Within DFT-PBEsol, Au₄HgTl₂ in No. 166 is found to have a calculated energy gap of 0.00 eV.

YNiB4 in Cmmm was studied in DFT (LDA), where its calculated energy gap equals 0.00 eV.

Within DFT-HSE06, Ba₃In₂UO₉ in No. 164 is found to have a calculated energy gap of 3.20 eV.

Within DFT-HSE06, K₂PbS₂ in No. 164 is found to have a calculated energy gap of 1.92 eV.

Within DFT-HSE06, YSBr in No. 62 is found to have a calculated energy gap of 3.92 eV.

AgGaSiSe₄ in No. 7 was studied in DFT-HSE06, where its calculated energy gap equals 2.72 eV. Experimentally, AgGaSiSe4 (orthorhombic) has a band gap of 2.33 eV (300 K).

Within DFT-r2SCAN, HfAuAl in No. 189 is found to have a calculated energy gap of 0.00 eV.

HfSb₂Se₅ in No. 164 was studied in HSE06 with spin-orbit coupling, where its calculated energy gap equals 0.39 eV.

Within DFT-HSE06, CsHfOF3 in Pmmm is found to have a calculated energy gap of 6.08 eV.

Within DFT-HSE06, LiBF4 in I41/a is found to have a calculated energy gap of 10.97 eV.

Sr₂(NO₃)(OH)₃ in No. 189 was studied in DD-r2SCANH with spin-orbit coupling, where its calculated energy gap equals 6.99 eV.

NaLaO₂ in No. 166 was studied in DFT-HSE06, where its calculated energy gap equals 5.55 eV.

GaTeCl in No. 58 was studied in DFT-HSE06, where its calculated energy gap equals 2.92 eV.

Within DFT-r2SCAN, Na₄Cr₂O₈·3H₂O in No. 43 is found to have a calculated energy gap of 3.31 eV.

Within HSE06+D3, HOF in No. 19 is found to have a calculated energy gap of 6.32 eV.

ZrRhBi in No. 216 was studied in DFT-HSE06, where its calculated energy gap equals 1.35 eV.

Within DFT-HSE06, Cs₃PdF₅ in No. 62 is found to have a calculated energy gap of 4.17 eV.

Ge₂AsS₂ in No. 12 was studied in DFT-HSE06, where its calculated energy gap equals 1.36 eV.

Within DFT-HSE06, KNaTeO₃ in No. 146 is found to have a calculated energy gap of 5.19 eV.

BiSeI in Pmmn was studied in DFT-HSE06, where its calculated energy gap equals 1.32 eV. Experimentally, BiSeI (SbSI type, Pnma) has a band gap of 1.32 eV.

Within DFT-HSE06, LiCuZrS₃ in No. 8 is found to have a calculated energy gap of 1.79 eV.

KBr₂Cl in No. 11 was studied in DFT-HSE06, where its calculated energy gap equals 2.95 eV.

ScTeCl in No. 59 was studied in DFT-HSE06, where its calculated energy gap equals 1.12 eV.

NaLaMgWO6 in P21 was studied in DFT-HSE06, where its calculated energy gap equals 4.75 eV.